Simulation summary

amorphous SiO2 with 4.1 OH per nm², band of the antisymmetric deformation of CH3 bonded to C (mixed with the scissor of CH2 bonded to two C; 2 modes per cell) at the reacting site after the step O-H* + O-Si(nPr)Cl2* → (O)2Si(nPr)Cl* + HCl (earlier: Si(nPr)Cl3 binds at O-H and loses Cl as HCl), 1.5 nm² cell / DFT-PBEsol (remark: not checked against measurements; one small patch, and a learned potential made the glass; the product may have lower forms) / IR intensity per cell from the dynamic dipole normal to the surface: 3.9 km/mol
monoclinic HfO2 (#14), (Si(Hf) + C(O)) complex, charge -1, spin 1/2, on the O site with 4 Hf at a mean 2.20 Å, about C1 symmetry, nucleus: Hf with 6 O at 2.02 to 2.31 Å and 1 C at 2.33 Å, 2.33 Å from the atom with the most spin / DD-PBE0 on HSE06 geometries (remark: this charge is never the stable one; the isotropic part lacks core polarization) / isotropic hyperfine coupling constant of ¹⁷⁷Hf: 7.19 MHz / ¹⁷⁷Hf anisotropic hyperfine parameter b (A∥ = a + 2b): 2.68 MHz